First-principles data

InMe3 adsorbed on bare θ-TaN(0001), ending in Ta, molecularly adsorbed at 1.12 per nm² / rev-vdW-DF2 (remark: the surface is metastable, as it has a lower form; at best metastable, as a reacted form is lower in r2SCAN+rVV10) / d_min(C_ads-Ta_surf): 2.82 Å